1. (110)-oriented ZnAgSc₄ surface (space group P4/mmm), 9.2 Å thick: BLYP work function 2.90 eV
2. (100)-oriented Ag₃Zr₄ surface (space group I4/mmm), 5.0 Å thick: DFT (LDA) work function 3.27 eV
3. SrFeRhAs2 (space group I-4m2), (100) surface, 4.0 Å film: DFT-r2SCAN work function 4.54 eV
4. (112̄0)-oriented Fe₂LaSi surface (space group R3m), 5.9 Å thick: mBEEF work function 3.59 eV
5. Pd2Al (space group I4/mmm), (110) surface, 14.5 Å film: r2SCAN+rVV10 work function 4.80 eV
6. (100)-oriented AlAg₃La surface (space group I4mm), 6.4 Å thick: DFT (LDA) work function 3.77 eV
7. (110)-oriented Pt₂TaMg surface (space group P4/mmm), 12.1 Å thick: r2SCAN+SOC work function 4.52 eV
8. (010)-oriented AuFeSb₄ surface (space group P2₁/c), 12.8 Å thick: DFT (LDA) (remark: doubtful) work function 4.42 eV
9. (001)-oriented PtRu₆Nb₅ surface (space group Immm), 12.7 Å thick: DFT-HSE06 work function 4.57 eV
10. (112̄0)-oriented Cu₂Co surface (space group P6̄m2), 7.4 Å thick: DFT-HSE06 work function 4.27 eV
11. IrB2 (space group Pmmn), (100) surface, 7.8 Å film: MS-PBEl work function 5.11 eV
12. Ca2Sc2Sb2P (space group I4/mmm), (100) surface, 7.2 Å film: r2SCAN+SOC work function 3.31 eV
13. (010)-oriented NiPS surface (space group Pca2₁), 11.0 Å thick: DFT-HSE06 work function 5.23 eV
14. YNi4Sb2 (space group P42/mnm), (100) surface, 3.7 Å film: DFT-PBEsol work function 4.44 eV
15. (112̄0)-oriented Zn₂AgBa surface (space group R3m), 4.5 Å thick: DFT-HSE06 work function 2.73 eV
16. Pd2NiAu (space group R-3m), (10-10) surface, 6.4 Å film: DFT-HSE06 work function 4.80 eV
17. (010)-oriented Mo₃Hf₂Si₄ surface (space group P2₁/c), 10.0 Å thick: vdW-DF3-opt2 work function 4.11 eV
18. IrSF, Ir-site Pb (Pb_Ir) in a sheet, site fraction 1/12: DFT-r2SCAN (remark: doubtful) work function 5.47 eV
19. Zr6C2N, (101) film, about 10 Å thick ({301} on the underlying tetragonal axes), with Si for the outermost C: HSE12s (remark: doubtful: this k-mesh is coarse for a metal) work function 4.81 eV
20. (101̄0)-oriented ReB2-type WB₂ surface, 5.0 Å thick: DFT-r2SCAN work function 4.56 eV
21. PdAu, (100) film, about 9 Å thick ({0001} on the underlying hexagonal axes), with Hg for the outermost Au: DFT (LDA) (remark: doubtful: the cells may differ in a second way, such as a distortion that only some of them made, so their differences needn't come from the stated change) work function 5.13 eV
22. SrGa5 (space group P6/mmm), (11-20) surface, 6.8 Å film: DFT-PBEsol work function 3.58 eV
23. ScZrSnC (space group P63mc), (11-20) surface, 8.3 Å film: DFT-HSE06 work function 3.27 eV
24. (112̄0)-oriented ZnLaAsN surface (space group P6₃mc), 6.0 Å thick: DFT (LDA) work function 4.20 eV
25. (100)-oriented Y₄SiGeS₂ surface (space group I4̄m2), 14.1 Å thick: HSE03 work function 3.80 eV
26. (110)-oriented ZnRh₂Mo surface (space group P4/mmm), 7.9 Å thick: DFT (LDA) work function 5.00 eV
27. (112̄0)-oriented SnCuZr surface (space group P6₃mc), 6.6 Å thick: DFT-HSE06 work function 4.16 eV
28. (010)-oriented Ag₃Au surface (space group C2/m), 8.6 Å thick: r2SCAN+D3(BJ) work function 4.31 eV
29. AgTiZr, (101)-oriented slab, thickness of about 10 Å, with substitution of the outermost Ag by Li: optB88-vdW work function 2.81 eV
30. (112̄0)-oriented InAuZr surface (space group P6₃mc), 11.4 Å thick: DFT-HSE06 work function 4.37 eV
31. WCr (space group P4/nmm), (001) surface, 18.0 Å film: DFT-PBEsol work function 4.39 eV
32. Au2Ag7Ga2 (space group C2/m), (010) surface, 4.0 Å film: r2SCAN+SOC (remark: doubtful) work function 4.26 eV